First-principles data

HSE06 on r2SCAN geometries run on amorphous ternary oxide containing indium and zinc in a mole ratio of 1 to 3, O atom (bonded to 2 In and 2 Zn; 2.77 Å from the defect) at an O vacancy holding two H (charge +2; as one H on metal and a hydroxyl; the missing O was bonded to 2 In and 2 Zn; nearest metals Zn at 1.8 Å, Zn at 2.3 Å, In at 2.5 Å, In at 2.6 Å and Zn at 2.8 Å) (remark: such values missed their lab check; a learned potential made the glass) finished: oxygen-17 quadrupolar coupling C_Q = 4.30 MHz
DFT-r2SCAN run on amorphous In-Ga-Zn-O (In:Ga:Zn = 4:1:1), O atom (bonded to 3 In and 1 Ga; 3.28 Å from the defect) at interstitial H (charge +1; as a hydroxyl; nearest metals In at 2.4 Å, In at 2.8 Å, In at 2.8 Å, In at 2.9 Å and Ga at 3.0 Å) (remark: such values missed their lab check; a learned potential made the glass) finished: oxygen-17 quadrupolar coupling C_Q = 2.48 MHz, asymmetry ηQ of the quadrupole coupling tensor = 0.73
LAK on r2SCAN geometries run on glassy In2O3, O atom (bonded to 4 In; 3.57 Å from the defect) at an O vacancy (charge +2; the missing O was bonded to 3 In; nearest metals In at 2.1 Å, In at 2.5 Å, In at 3.3 Å, In at 3.4 Å and In at 3.5 Å) (remark: such values missed their lab check; a learned potential made the glass; includes a lasting rearrangement of the glass) finished: oxygen-17 quadrupolar coupling C_Q = 1.45 MHz
HSE06 on r2SCAN geometries run on amorphous ternary oxide containing gallium and zinc in a mole ratio of 5 to 1, O atom (bonded to 3 Ga; 2.94 Å from the defect) at interstitial H (charge +1; as a hydroxyl; nearest metals Ga at 2.4 Å, Zn at 2.4 Å, Ga at 2.6 Å, Ga at 3.1 Å and Ga at 3.2 Å) (remark: such values missed their lab check; a learned potential made the glass) finished: oxygen-17 quadrupolar coupling C_Q = 5.77 MHz
DFT-r2SCAN run on amorphous In-Ga-Zn-O (In:Ga:Zn = 4:2:3), O atom (bonded to 4 Zn at 1.91 to 2.15 Å), pristine, quenched model 5 (remark: such values missed their lab check; a learned potential made the glass; the sign means little, as η is near 1) finished: oxygen-17 quadrupolar coupling C_Q = 2.42 MHz, asymmetry ηQ of the quadrupole coupling tensor = 0.94
LAK on r2SCAN geometries run on amorphous In-Ga-Zn-O (In:Ga:Zn = 1:1:2), O atom (bonded to 1 In, 1 Ga and 2 Zn at 2.06 to 2.14 Å), pristine, quenched model 3 (remark: such values missed their lab check; a learned potential made the glass) finished: oxygen-17 quadrupolar coupling C_Q = 1.55 MHz
HSE06 on r2SCAN geometries run on amorphous InGaZnO4 of low density (5.24 g/cm³), O atom (bonded to 1 In and 2 Ga; 3.52 Å from the defect) at an O vacancy holding two H (charge 0; as two H on metals; the missing O was bonded to 2 Ga and 1 Zn; nearest metals Ga at 1.7 Å, Ga at 1.9 Å, Zn at 3.4 Å, In at 3.9 Å and Ga at 4.1 Å) (remark: such values missed their lab check; a learned potential made the glass) finished: oxygen-17 quadrupolar coupling C_Q = 6.00 MHz
HSE06 on r2SCAN geometries run on amorphous Ga-Zn oxide (Ga:Zn = 1:5), O atom (bonded to 1 Ga and 3 Zn; 3.68 Å from the defect) at interstitial H (charge +1; as a hydroxyl; nearest metals Zn at 2.4 Å, Zn at 2.4 Å, Zn at 2.6 Å, Zn at 2.8 Å and Zn at 2.8 Å) (remark: such values missed their lab check; a learned potential made the glass; includes a lasting rearrangement of the glass) finished: oxygen-17 quadrupolar coupling C_Q = 3.40 MHz
HSE06 on r2SCAN geometries run on amorphous Ga-Zn oxide (Ga:Zn = 1:2), O atom (bonded to 2 Ga and 1 Zn; 3.87 Å from the defect) at an O vacancy holding two H (charge +2; as one H on metal and a hydroxyl; the missing O was bonded to 2 Ga and 1 Zn; nearest metals Ga at 1.8 Å, Ga at 1.9 Å, Zn at 2.3 Å, Zn at 2.7 Å and Zn at 3.6 Å) (remark: such values missed their lab check; a learned potential made the glass) finished: oxygen-17 quadrupolar coupling C_Q = 5.85 MHz
LAK on r2SCAN geometries run on amorphous ternary oxide containing indium and gallium in a mole ratio of 1 to 5, O atom (bonded to 3 Ga; 3.18 Å from the defect) at an O vacancy (charge 0; the missing O was bonded to 3 Ga; nearest metals Ga at 1.5 Å, Ga at 1.6 Å, Ga at 2.2 Å, Ga at 3.5 Å and Ga at 3.9 Å) (remark: such values missed their lab check; a learned potential made the glass) finished: oxygen-17 quadrupolar coupling C_Q = -4.20 MHz
DFT-r2SCAN run on amorphous ternary oxide containing indium and gallium in a mole ratio of 2 to 1, O atom (bonded to 3 In; 2.85 Å from the defect) at an O vacancy (charge 0; the missing O was bonded to 1 In and 2 Ga; nearest metals Ga at 2.0 Å, In at 2.1 Å, Ga at 2.3 Å, In at 2.4 Å and In at 3.2 Å) (remark: such values missed their lab check; a learned potential made the glass) finished: oxygen-17 quadrupolar coupling C_Q = -2.19 MHz, asymmetry ηQ of the quadrupole coupling tensor = 0.82
HSE06 on r2SCAN geometries run on amorphous In-Ga-Zn-O (In:Ga:Zn = 2:2:1), O atom (bonded to 1 In and 2 Ga at 1.85 to 2.27 Å), pristine, quenched model 5 (remark: such values missed their lab check; a learned potential made the glass) finished: oxygen-17 quadrupolar coupling C_Q = 5.55 MHz
HSE06 on r2SCAN geometries run on amorphous In-Ga-Zn-O (In:Ga:Zn = 1:4:1), O atom (bonded to 1 In and 2 Ga; to 1 In and 1 Ga without the defect; 2.62 Å from the defect) at interstitial H (charge -1; as H on metal; nearest metals Ga at 1.6 Å, Ga at 2.5 Å, In at 2.7 Å, Ga at 2.9 Å and Ga at 3.4 Å) (remark: such values missed their lab check; a learned potential made the glass; usually not the lowest form at this charge) finished: oxygen-17 quadrupolar coupling C_Q = 4.53 MHz
LAK on r2SCAN geometries run on amorphous In-Ga-Zn-O (In:Ga:Zn = 5:1:3), O atom (bonded to 3 In and 1 Zn; 3.29 Å from the defect) at an O vacancy (charge +2; the missing O was bonded to 3 In and 1 Zn; nearest metals In at 2.3 Å, In at 2.7 Å, Zn at 2.7 Å, In at 2.8 Å and In at 3.4 Å) (remark: such values missed their lab check; a learned potential made the glass; includes a lasting rearrangement of the glass) finished: oxygen-17 quadrupolar coupling C_Q = -1.60 MHz
HSE06 on r2SCAN geometries run on amorphous In-Ga-Zn-O (In:Ga:Zn = 3:1:2), O atom (neighbours Ga at 1.86 Å (which has 4 O), Ga at 1.96 Å (4 O), In at 2.27 Å (5 O), In at 2.57 Å (6 O); 2.08 Å from the defect) at an O vacancy (charge 0; the missing O was bonded to 1 In, 2 Ga and 1 Zn; nearest metals In at 1.7 Å, Ga at 2.0 Å, Zn at 2.1 Å, Ga at 2.2 Å and In at 3.7 Å) (remark: such values missed their lab check; a learned potential made the glass; it may ionize in a larger cell) finished: oxygen-17 quadrupolar coupling C_Q = 5.29 MHz, asymmetry ηQ of the quadrupole coupling tensor = 0.16
LAK on r2SCAN geometries run on amorphous In-Ga-Zn-O (In:Ga:Zn = 2:1:1), O atom (bonded to 2 In and 1 Ga; 2.95 Å from the defect) at an O vacancy holding one H (charge +1; as H on metal; the missing O was bonded to 1 In, 1 Ga and 1 Zn; nearest metals Ga at 1.8 Å, In at 2.3 Å, Zn at 2.6 Å, Ga at 3.3 Å and Zn at 3.5 Å) (remark: such values missed their lab check; a learned potential made the glass) finished: oxygen-17 quadrupolar coupling C_Q = 3.65 MHz
LAK on r2SCAN geometries run on amorphous In-Ga-Zn-O (In:Ga:Zn = 3:1:1), O atom (bonded to 2 In and 1 Ga; to 2 In, 1 Ga and 1 Zn without the defect; 2.94 Å from the defect) at an O vacancy holding one H (charge +1; as H on metal; the missing O was bonded to 3 In; nearest metals In at 2.0 Å, In at 2.1 Å, In at 2.2 Å, In at 3.2 Å and Ga at 3.6 Å) (remark: such values missed their lab check; a learned potential made the glass) finished: oxygen-17 quadrupolar coupling C_Q = 3.41 MHz
DFT-r2SCAN run on amorphous ternary oxide containing indium and gallium in a mole ratio of 3 to 1, O atom (bonded to 3 Ga at 1.89 to 2.04 Å), pristine, quenched model 1 (remark: such values missed their lab check; a learned potential made the glass) finished: oxygen-17 quadrupolar coupling C_Q = 3.25 MHz, asymmetry ηQ of the quadrupole coupling tensor = 0.13
LAK on r2SCAN geometries run on amorphous In-Zn oxide (In:Zn = 2:1), O atom (neighbours In at 2.08 Å (which has 6 O), In at 2.10 Å (5 O), In at 2.14 Å (5 O); 2.88 Å from the defect) at an O vacancy (charge 0; the missing O was bonded to 3 In; nearest metals In at 1.6 Å, In at 2.0 Å, In at 2.3 Å, In at 3.6 Å and In at 3.6 Å) (remark: such values missed their lab check; a learned potential made the glass; it may ionize in a larger cell) finished: oxygen-17 quadrupolar coupling C_Q = 5.24 MHz, asymmetry ηQ of the quadrupole coupling tensor = 0.38
HSE06 on r2SCAN geometries run on amorphous In-Ga-Zn-O (In:Ga:Zn = 5:1:6), O atom (bonded to 2 In and 2 Zn; 3.41 Å from the defect) at an O vacancy (charge 0; the missing O was bonded to 1 In and 3 Zn; nearest metals In at 1.5 Å, Zn at 1.8 Å, Zn at 1.9 Å, Zn at 2.6 Å and Zn at 3.0 Å) (remark: such values missed their lab check; a learned potential made the glass) finished: oxygen-17 quadrupolar coupling C_Q = 0.77 MHz
LAK on r2SCAN geometries run on amorphous In-Ga-Zn-O (In:Ga:Zn = 2:1:2), O atom (bonded to 1 In, 1 Ga and 2 Zn; to 1 In, 1 Ga and 1 Zn without the defect; 3.52 Å from the defect) at interstitial H (charge +1; as a hydroxyl; nearest metals Ga at 2.3 Å, Ga at 2.5 Å, Zn at 2.7 Å, Ga at 3.3 Å and In at 3.3 Å) (remark: such values missed their lab check; a learned potential made the glass; includes a lasting rearrangement of the glass) finished: oxygen-17 quadrupolar coupling C_Q = -2.29 MHz
LAK on r2SCAN geometries run on amorphous In-Ga-Zn-O (In:Ga:Zn = 1:1:4), O atom (bonded to 1 In, 1 Ga and 1 Zn; 3.40 Å from the defect) at an O vacancy (charge +2; the missing O was bonded to 2 Ga and 1 Zn; nearest metals Zn at 2.6 Å, Ga at 3.0 Å, Zn at 3.1 Å, Ga at 3.1 Å and In at 3.1 Å) (remark: such values missed their lab check; a learned potential made the glass; includes a lasting rearrangement of the glass) finished: oxygen-17 quadrupolar coupling C_Q = 4.66 MHz
DFT-r2SCAN run on amorphous In-Ga oxide (In:Ga = 1:1), O atom (bonded to 3 In; to 3 In and 1 Ga without the defect; 3.84 Å from the defect) at an O vacancy (charge +2; the missing O was bonded to 3 In; nearest metals In at 1.9 Å, In at 2.3 Å, In at 2.4 Å, In at 3.1 Å and Ga at 3.2 Å) (remark: such values missed their lab check; a learned potential made the glass) finished: oxygen-17 quadrupolar coupling C_Q = 4.39 MHz, asymmetry ηQ of the quadrupole coupling tensor = 0.24
DFT-r2SCAN run on amorphous In-Ga-Zn-O (In:Ga:Zn = 1:3:6), O atom (bonded to 2 Ga and 2 Zn; 3.80 Å from the defect) at interstitial H (charge -1; as a hydroxyl; nearest metals Zn at 2.4 Å, Zn at 2.4 Å, Zn at 2.6 Å, Ga at 2.7 Å and Ga at 2.8 Å) (remark: such values missed their lab check; a learned potential made the glass; metals trap two of the electrons, and in HSE06 such forms are almost never as stable as charge +1; includes a lasting rearrangement of the glass) finished: oxygen-17 quadrupolar coupling C_Q = 2.88 MHz, asymmetry ηQ of the quadrupole coupling tensor = 0.58